## rocksalt lithium chloride
rVV10 results
TO phonon wavenumber at the Brillouin zone centre: 188 cm⁻¹
expt.: zone-centre TO phonon 191 cm⁻¹ (table mostly at 300 K)

## NiO (Fm-3m)
r2SCAN+rVV10 results
TO phonon wavenumber at the Brillouin zone centre: 396 cm⁻¹
expt.: zone-centre TO phonon 387 cm⁻¹ (298 K, neutron scattering)